Simulation summary

1. Zn4Y3Sr (space group P4/mmm, tetragonal): r2SCAN+SOC density of states within about 0.4 eV of the Fermi energy 0.702 states/eV per atom
2. AgBO2 (space group I-42d, tetragonal), (110) surface, d_slab = 8.2 Å: r²SCAN EA 3.94 eV
3. Na2KP (space group Pmmn, orthorhombic), (100) surface, d_slab = 19.6 Å: HSE12 theoretical band gap 0.85 eV
4. Ti4O5 (space group I4/m, tetragonal), W(Ti) defect, 1 of 16 replaced: r2SCAN+SOC density of states within about 0.4 eV of the Fermi energy 0.429 states/eV per atom
5. ZnCd2Hg2Se2Te3 (space group Cm): r²SCAN enthalpy of formation -0.45 eV atom⁻¹
6. Cu8P (space group I4/mmm, tetragonal): r²SCAN density of states within about 0.4 eV of the Fermi energy 0.305 states/eV per atom
7. Al3IrCa3Si2 (space group P-62m, hexagonal), (10-10) surface, d_slab = 11.8 Å: rMS-RPBEl (remark: doubtful: it includes the strain energy of another functional's geometry) surface energy per unit area 0.96 J/m^2
8. AlCo2Mn (space group Fm-3m, cubic), (110) surface, d_slab = 8.0 Å: r²SCAN total magnetic moment per atom 1.35 μ_B/atom